Computed values

HSE06 ΔSCF on r²SCAN+rVV10 geometries gives a surface Ti atom (bonded to 5 O, and to N of the adsorbate; 0.7 Å below the adsorbate-free surface's top heavy atom) beside intact adsorbed HNMe2 on bare, unpassivated (101) surface of the anatase polymorph of TiO$_2$ (adsorbate coverage of 0.86 per nm²) (remark: less sure for a transition metal in a compound) a ΔE$_B$(Ti 2p3/2) relative to the substrate line of -0.10 eV.